Relaxed structures from a DFT study of Mn on Si's site at the 30° Shockley partial in Si (Fd-3m)

They can include metastable forms and reference structures, such as a clean host or a free molecule. Learned potentials proposed many of the starting structures, and made any amorphous part.

The defect in the dipole's cell (MnSi575, charge +1, net moment 2.2 μB), relaxed in r2SCAN:
576
Lattice="20.5541 -18.8822 0.9265 19.5229 18.8822 -0.7957 0 0 15.3992" pbc="T T T"
Si 11.99 9.033 -0.316
Si 27.571 9.817 -0.26
Si 25.387 6.667 -0.162
Si 25.364 9.017 -0.18
Si 14.23 9.814 -0.204
Si 14.253 12.183 -0.189
Si 16.55 3.535 -0.078
Si 23.234 3.53 -0.054
Si 16.498 5.892 -0.148
Si 23.175 5.883 -0.116
Si 18.724 6.67 -0.118
Si 18.705 9.027 -0.139
Si 20.929 9.808 -0.134
Si 20.938 12.166 -0.11
Si 16.495 12.956 -0.123
Si 23.157 12.95 -0.135
Si 16.553 15.317 -0.054
Si 23.192 15.307 -0.071
Si 21.024 2.743 -0.034
Si 18.795 16.108 -0.026
Si 12.378 -0.409 0.143
Si 18.919 -0.394 0.092
Si 14.55 0.392 0.074
Si 21.127 0.389 0.079
Si 19.052 -2.747 0.187
Si 12.422 -2.777 0.267
Si 25.782 -2.729 0.275
Si 28.09 -6.652 0.411
Si 10.288 -6.034 0.434
Si 10.283 -3.725 0.435
Si 30.321 -5.827 0.513
Si 30.333 -3.432 0.459
Si 8.05 -6.731 0.555
Si 5.876 -2.771 0.666
Si 32.605 -2.708 0.771
Si 5.95 -0.39 0.842
Si 3.785 0.413 0.932
Si 32.801 -0.334 0.994
Si 39.529 -0.406 1.066
Si 37.33 0.403 1.111
Si 4.064 2.767 1.158
Si 6.332 3.533 1.24
Si 6.377 5.897 1.319
Si 33.116 3.603 1.402
Si 33.133 5.945 1.466
Si 8.626 6.651 1.52
Si 30.95 2.739 1.61
Si 28.709 6.699 1.617
Si 28.693 9.042 1.636
Si 10.873 9.844 1.582
Si 9.184 -0.622 1.714
Si 10.949 2.697 1.681
Si 13.135 5.883 1.683
Si 15.354 9.035 1.734
Si 13.173 3.519 1.766
Si 26.565 3.533 1.815
Si 19.843 5.883 1.816
Si 26.51 5.887 1.751
Si 15.365 6.672 1.761
Si 22.061 6.665 1.808
Si 22.038 9.018 1.788
Si 17.587 9.812 1.781
Si 24.254 9.799 1.752
Si 24.254 12.149 1.772
Si 17.603 12.173 1.805
Si 19.834 12.955 1.822
Si 17.681 2.747 1.869
Si 24.36 2.744 1.871
Si 19.899 3.528 1.878
Si 19.884 15.313 1.892
Si 22.11 16.108 1.876
Si 15.598 -0.397 2.047
Si 22.283 -0.397 1.993
Si 11.244 0.37 2.039
Si 17.804 0.394 2.012
Si 24.493 0.391 1.967
Si 17.963 -16.11 2.084
Si 20.19 -15.315 2.07
Si 20.243 -12.956 2.148
Si 20.182 -3.531 2.12
Si 15.726 -2.752 2.132
Si 22.402 -2.75 2.13
Si 29.046 -0.258 2.104
Si 15.824 -12.159 2.195
Si 22.473 -12.17 2.166
Si 15.823 -9.808 2.226
Si 22.494 -9.808 2.198
Si 18.039 -9.024 2.191
Si 24.728 -9.025 2.248
Si 18.017 -6.67 2.181
Si 24.725 -6.657 2.23
Si 13.571 -5.905 2.243
Si 20.236 -5.886 2.174
Si 13.527 -3.551 2.193
Si 26.941 -3.481 2.237
Si 11.389 -9.068 2.346
Si 26.961 -5.859 2.311
Si 9.169 -2.882 2.325
Si 29.185 -2.642 2.335
Si 29.199 -9.849 2.406
Si 11.376 -6.728 2.369
Si 31.441 -6.655 2.469
Si 6.943 -5.957 2.497
Si 6.961 -3.618 2.542
Si 33.685 -5.891 2.646
Mn 31.287 0.534 2.617
Si 33.725 -3.52 2.709
Si 7.253 0.369 2.691
Si 35.989 -2.771 2.799
Si 2.714 -0.405 2.849
Si 0.522 0.403 2.898
Si 36.173 -0.409 2.999
Si 33.976 0.434 3.033
Si 7.477 2.708 3.148
Si 34.188 2.792 3.295
Si 32.026 6.703 3.414
Si 9.748 3.436 3.537
Si 29.828 3.618 3.525
Si 9.752 5.828 3.479
Si 29.804 5.955 3.529
Si 11.99 9.034 3.534
Si 11.987 6.652 3.581
Si 14.226 9.822 3.644
Si 27.584 9.806 3.583
Si 14.318 2.739 3.732
Si 16.494 5.887 3.702
Si 23.184 5.883 3.731
Si 18.721 6.667 3.731
Si 25.396 6.671 3.68
Si 18.705 9.026 3.709
Si 25.37 9.022 3.666
Si 20.93 9.808 3.714
Si 14.244 12.196 3.66
Si 20.944 12.167 3.736
Si 16.488 12.961 3.728
Si 23.167 12.951 3.711
Si 21.029 2.743 3.812
Si 27.661 2.749 3.751
Si 16.544 3.528 3.773
Si 23.239 3.528 3.79
Si 16.538 15.323 3.801
Si 23.215 15.31 3.773
Si 18.779 16.11 3.824
Si 18.958 -0.393 3.928
Si 25.524 -0.396 3.943
Si 21.165 0.39 3.913
Si 27.709 0.385 3.914
Si 21.275 -16.112 3.988
Si 16.881 -15.308 4.032
Si 23.517 -15.318 4.015
Si 19.059 -2.748 4.034
Si 12.226 -0.427 4.048
Si 14.44 0.389 3.953
Si 16.915 -12.953 4.107
Si 23.576 -12.959 4.094
Si 19.136 -12.169 4.081
Si 19.146 -9.811 4.114
Si 21.37 -9.03 4.12
Si 21.352 -6.673 4.107
Si 16.903 -5.892 4.107
Si 23.578 -5.895 4.139
Si 16.849 -3.538 4.056
Si 23.529 -3.539 4.076
Si 12.416 -2.773 4.123
Si 25.75 -2.742 4.121
Si 25.818 -12.184 4.161
Si 12.507 -9.843 4.241
Si 25.844 -9.816 4.186
Si 14.711 -9.033 4.161
Si 14.692 -6.682 4.155
Si 28.083 -9.037 4.303
Si 28.09 -6.657 4.262
Si 10.245 -5.915 4.29
Si 10.225 -3.554 4.297
Si 30.335 -3.455 4.31
Si 8.047 -6.729 4.404
Si 30.326 -5.842 4.363
Si 5.918 -2.791 4.507
Si 32.61 -2.729 4.639
Si 6.131 -0.429 4.629
Si 3.922 0.394 4.734
Si 39.457 -0.401 4.921
Si 32.879 -0.386 4.984
Si 37.248 0.404 4.975
Si 30.776 0.583 5.031
Si 4.084 2.758 4.996
Si 6.346 3.523 5.073
Si 6.385 5.891 5.16
Si 33.118 3.608 5.256
Si 33.131 5.947 5.323
Si 30.914 2.862 5.44
Si 8.631 6.649 5.365
Si 10.874 9.843 5.434
Si 10.923 2.683 5.546
Si 13.126 5.872 5.536
Si 28.707 6.693 5.492
Si 28.694 9.037 5.494
Si 13.159 3.504 5.62
Si 26.502 5.897 5.605
Si 15.36 6.665 5.609
Si 15.353 9.03 5.579
Si 22.038 9.017 5.636
Si 17.587 9.809 5.628
Si 24.254 9.796 5.6
Si 24.25 12.145 5.625
Si 17.607 12.17 5.648
Si 17.685 2.748 5.715
Si 24.346 2.745 5.728
Si 19.902 3.528 5.724
Si 26.545 3.547 5.662
Si 19.845 5.883 5.662
Si 22.063 6.664 5.653
Si 19.837 12.954 5.666
Si 19.891 15.313 5.73
Si 22.119 16.109 5.712
Si 28.859 -0.407 5.848
Si 17.83 0.394 5.833
Si 17.946 -16.115 5.944
Si 20.176 -15.319 5.924
Si 15.633 -0.398 5.852
Si 22.244 -0.4 5.874
Si 24.439 0.392 5.861
Si 20.233 -12.96 6
Si 15.82 -12.157 6.046
Si 22.463 -12.175 6.018
Si 22.484 -9.815 6.049
Si 18.037 -9.025 6.043
Si 18.014 -6.671 6.035
Si 20.232 -5.889 6.026
Si 13.534 -3.555 6.041
Si 20.177 -3.534 5.972
Si 15.732 -2.753 5.973
Si 22.394 -2.753 5.983
Si 11.093 0.351 5.989
Si 15.821 -9.807 6.078
Si 24.717 -9.038 6.099
Si 24.707 -6.677 6.08
Si 13.576 -5.909 6.084
Si 26.899 -3.53 6.083
Si 11.388 -9.071 6.169
Si 11.379 -6.733 6.169
Si 26.938 -5.892 6.159
Si 29.132 -2.729 6.172
Si 29.2 -9.85 6.255
Si 31.442 -6.657 6.324
Si 6.937 -5.961 6.35
Si 9.145 -2.872 6.302
Si 6.944 -3.623 6.42
Si 33.685 -5.889 6.507
Si 33.727 -3.517 6.585
Si 2.764 -0.402 6.636
Si 7.094 0.397 6.641
Si 35.989 -2.76 6.662
Si 0.564 0.402 6.692
Si 36.137 -0.396 6.901
Si 9.143 -0.62 6.956
Si 33.929 0.437 6.99
Si 7.449 2.726 7.017
Si 34.159 2.791 7.162
Si 9.745 5.833 7.332
Si 32.024 6.72 7.271
Si 9.733 3.445 7.393
Si 29.832 3.576 7.418
Si 29.819 5.926 7.404
Si 11.984 6.651 7.431
Si 11.992 9.031 7.383
Si 27.572 9.814 7.428
Si 16.5 5.892 7.549
Si 25.385 6.672 7.534
Si 25.364 9.02 7.518
Si 14.231 9.814 7.491
Si 14.256 12.183 7.506
Si 14.332 2.739 7.579
Si 27.65 2.768 7.59
Si 16.552 3.534 7.62
Si 23.229 3.531 7.644
Si 23.174 5.884 7.583
Si 18.726 6.669 7.58
Si 18.706 9.027 7.558
Si 20.93 9.807 7.564
Si 20.939 12.165 7.586
Si 23.159 12.949 7.562
Si 16.499 12.955 7.573
Si 16.56 15.315 7.642
Si 23.194 15.307 7.625
Si 27.776 0.418 7.747
Si 21.02 2.743 7.665
Si 18.801 16.108 7.669
Si 21.286 -16.114 7.828
Si 12.381 -0.409 7.843
Si 18.915 -0.395 7.793
Si 25.585 -0.4 7.785
Si 14.554 0.392 7.774
Si 21.12 0.389 7.781
Si 16.861 -15.313 7.889
Si 23.527 -15.323 7.853
Si 23.58 -12.963 7.937
Si 19.131 -12.171 7.933
Si 16.842 -3.534 7.908
Si 23.526 -3.538 7.928
Si 19.051 -2.748 7.887
Si 16.908 -12.956 7.959
Si 25.823 -12.193 8.005
Si 19.145 -9.814 7.964
Si 25.843 -9.824 8.034
Si 14.707 -9.03 8.013
Si 21.369 -9.032 7.971
Si 14.683 -6.68 8.008
Si 21.352 -6.674 7.958
Si 16.894 -5.889 7.959
Si 23.578 -5.895 7.989
Si 12.423 -2.777 7.966
Si 25.75 -2.75 7.974
Si 12.493 -9.816 8.093
Si 28.084 -6.663 8.112
Si 10.289 -6.035 8.132
Si 10.284 -3.726 8.133
Si 28.082 -9.042 8.154
Si 8.051 -6.734 8.248
Si 30.32 -5.843 8.215
Si 30.323 -3.455 8.166
Si 5.878 -2.773 8.363
Si 32.593 -2.713 8.51
Si 5.951 -0.391 8.533
Si 3.786 0.413 8.62
Si 39.548 -0.406 8.743
Si 37.356 0.402 8.788
Si 32.803 -0.367 8.929
Si 4.065 2.766 8.854
Si 6.333 3.532 8.938
Si 6.377 5.896 9.018
Si 33.112 3.615 9.127
Si 33.133 5.953 9.175
Si 8.626 6.649 9.22
Si 28.694 6.731 9.324
Si 28.686 9.065 9.337
Si 10.875 9.84 9.282
Si 9.182 -0.622 9.413
Si 10.95 2.697 9.381
Si 30.906 2.877 9.364
Si 13.135 5.882 9.383
Si 15.356 9.033 9.431
Si 13.174 3.519 9.465
Si 26.545 3.549 9.517
Si 19.844 5.884 9.516
Si 26.502 5.901 9.453
Si 15.367 6.67 9.458
Si 22.062 6.665 9.508
Si 22.038 9.019 9.488
Si 17.589 9.81 9.479
Si 24.255 9.8 9.452
Si 24.254 12.15 9.471
Si 17.608 12.17 9.501
Si 19.837 12.953 9.519
Si 17.682 2.748 9.57
Si 24.347 2.747 9.574
Si 19.901 3.529 9.58
Si 19.891 15.311 9.587
Si 22.115 16.107 9.573
Si 15.601 -0.396 9.749
Si 22.26 -0.399 9.708
Si 28.82 -0.38 9.709
Si 11.243 0.37 9.738
Si 17.808 0.395 9.717
Si 24.458 0.393 9.69
Si 17.967 -16.114 9.784
Si 20.191 -15.316 9.767
Si 20.241 -12.959 9.846
Si 20.178 -3.533 9.822
Si 15.728 -2.75 9.832
Si 22.394 -2.752 9.834
Si 15.822 -12.153 9.899
Si 22.471 -12.176 9.865
Si 15.823 -9.804 9.928
Si 22.487 -9.816 9.898
Si 18.038 -9.023 9.892
Si 24.719 -9.039 9.947
Si 18.016 -6.67 9.882
Si 24.707 -6.677 9.93
Si 13.572 -5.902 9.942
Si 20.233 -5.888 9.875
Si 13.529 -3.549 9.893
Si 26.899 -3.528 9.936
Si 11.388 -9.061 10.047
Si 26.939 -5.89 10.01
Si 9.169 -2.883 10.024
Si 29.123 -2.708 10.023
Si 30.889 0.615 9.963
Si 29.2 -9.851 10.106
Si 11.376 -6.724 10.069
Si 31.449 -6.661 10.169
Si 6.944 -5.961 10.194
Si 6.961 -3.62 10.24
Si 33.698 -5.905 10.348
Si 33.747 -3.541 10.413
Si 7.248 0.368 10.39
Si 36.014 -2.773 10.497
Si 2.726 -0.405 10.539
Si 0.54 0.404 10.582
Si 36.295 -0.418 10.703
Si 34.132 0.391 10.762
Si 7.476 2.707 10.848
Si 34.206 2.767 10.992
Si 32.029 6.722 11.121
Si 9.747 3.435 11.237
Si 9.752 5.827 11.179
Si 11.991 9.032 11.235
Si 29.797 3.719 11.256
Si 29.791 6.027 11.25
Si 11.987 6.651 11.281
Si 14.231 9.813 11.344
Si 27.582 9.813 11.291
Si 14.318 2.739 11.432
Si 27.659 2.772 11.439
Si 16.494 5.888 11.402
Si 23.183 5.885 11.434
Si 18.721 6.668 11.431
Si 25.393 6.677 11.386
Si 18.705 9.027 11.409
Si 25.368 9.027 11.369
Si 20.93 9.809 11.415
Si 14.254 12.181 11.36
Si 20.944 12.168 11.437
Si 16.496 12.952 11.427
Si 23.167 12.952 11.412
Si 21.03 2.745 11.517
Si 16.545 3.529 11.473
Si 23.239 3.53 11.497
Si 16.554 15.311 11.496
Si 23.215 15.31 11.474
Si 18.792 16.107 11.523
Si 18.961 -0.391 11.639
Si 21.167 0.392 11.633
Si 27.711 0.407 11.61
Si 21.282 -16.112 11.684
Si 16.887 -15.309 11.73
Si 23.521 -15.318 11.712
Si 19.06 -2.746 11.738
Si 12.225 -0.426 11.748
Si 25.536 -0.394 11.651
Si 14.439 0.389 11.654
Si 16.921 -12.952 11.804
Si 23.579 -12.958 11.793
Si 19.14 -12.167 11.78
Si 19.148 -9.81 11.813
Si 21.372 -9.029 11.82
Si 21.353 -6.672 11.808
Si 16.905 -5.888 11.808
Si 23.578 -5.894 11.84
Si 16.851 -3.535 11.758
Si 23.528 -3.537 11.78
Si 12.415 -2.772 11.823
Si 25.749 -2.743 11.826
Si 25.82 -12.184 11.86
Si 12.51 -9.83 11.943
Si 25.845 -9.816 11.886
Si 14.715 -9.024 11.862
Si 14.694 -6.675 11.856
Si 28.085 -9.037 12.004
Si 28.093 -6.657 11.96
Si 10.244 -5.912 11.99
Si 10.224 -3.551 11.997
Si 30.346 -3.45 12.001
Si 8.045 -6.723 12.108
Si 30.332 -5.838 12.056
Si 5.918 -2.793 12.207
Si 32.637 -2.737 12.331
Si 6.127 -0.429 12.33
Si 3.917 0.394 12.438
Si 30.954 0.608 12.425
Si 39.52 -0.408 12.623
Si 33.017 -0.405 12.656
Si 37.34 0.403 12.668
Si 4.083 2.758 12.697
Si 6.346 3.523 12.773
Si 33.143 3.617 12.94
Si 6.385 5.892 12.86
Si 33.146 5.954 13.017
Si 30.947 2.861 13.076
Si 8.631 6.65 13.066
Si 10.874 9.847 13.133
Si 10.922 2.683 13.246
Si 13.126 5.872 13.236
Si 28.704 6.714 13.217
Si 28.691 9.053 13.21
Si 13.158 3.504 13.32
Si 26.504 5.899 13.308
Si 15.36 6.664 13.311
Si 15.353 9.028 13.282
Si 22.037 9.019 13.337
Si 17.587 9.808 13.33
Si 24.253 9.798 13.304
Si 24.249 12.147 13.328
Si 17.685 2.749 13.417
Si 24.356 2.746 13.432
Si 19.902 3.53 13.427
Si 26.554 3.548 13.365
Si 19.844 5.885 13.364
Si 22.062 6.666 13.355
Si 17.608 12.168 13.352
Si 19.838 12.954 13.369
Si 19.892 15.312 13.435
Si 22.12 16.11 13.416
Si 29.022 -0.343 13.458
Si 17.827 0.396 13.537
Si 17.967 -16.111 13.636
Si 20.19 -15.312 13.622
Si 15.63 -0.397 13.553
Si 22.278 -0.394 13.587
Si 24.487 0.395 13.586
Si 20.242 -12.954 13.698
Si 22.47 -12.168 13.717
Si 15.831 -12.148 13.743
Si 22.491 -9.807 13.748
Si 18.043 -9.019 13.743
Si 18.018 -6.666 13.736
Si 20.237 -5.884 13.728
Si 13.533 -3.553 13.742
Si 20.183 -3.529 13.675
Si 15.731 -2.751 13.674
Si 22.402 -2.748 13.688
Si 11.09 0.351 13.688
Si 15.827 -9.8 13.777
Si 24.724 -9.028 13.799
Si 24.719 -6.664 13.778
Si 13.576 -5.906 13.785
Si 26.927 -3.504 13.78
Si 11.388 -9.065 13.872
Si 11.379 -6.728 13.87
Si 26.954 -5.873 13.856
Si 29.164 -2.683 13.853
Si 29.201 -9.848 13.955
Si 31.444 -6.65 14.023
Si 9.143 -2.872 14.003
Si 6.936 -5.959 14.055
Si 6.943 -3.621 14.122
Si 33.693 -5.903 14.203
Si 33.742 -3.538 14.267
Si 7.089 0.396 14.344
Si 36.004 -2.769 14.351
Si 2.767 -0.402 14.351
Si 0.569 0.402 14.415
Si 36.23 -0.41 14.571
Si 34.057 0.432 14.61
Si 9.14 -0.619 14.657
Si 7.448 2.726 14.718
Si 34.188 2.791 14.841
Si 9.745 5.833 15.033
Si 32.034 6.72 14.963
Si 9.732 3.445 15.093
Si 29.877 3.523 15.09
Si 29.843 5.893 15.096
Si 11.983 6.653 15.131
Si 14.331 2.739 15.278
Si 27.68 2.763 15.281
Si 21.289 -16.112 15.531
Si 25.713 -0.377 15.491
Si 27.962 0.432 15.452
Si 16.88 -15.305 15.579
Si 23.529 -15.321 15.555
Si 23.583 -12.96 15.638
Si 19.14 -12.164 15.631
Si 16.842 -3.533 15.608
Si 23.55 -3.522 15.628
Si 16.919 -12.949 15.654
Si 25.825 -12.189 15.706
Si 19.152 -9.807 15.664
Si 25.847 -9.818 15.733
Si 14.71 -9.03 15.712
Si 21.377 -9.023 15.671
Si 14.684 -6.68 15.708
Si 21.364 -6.664 15.658
Si 16.895 -5.888 15.659
Si 23.593 -5.881 15.689
Si 12.496 -9.816 15.791
Si 28.085 -9.035 15.853
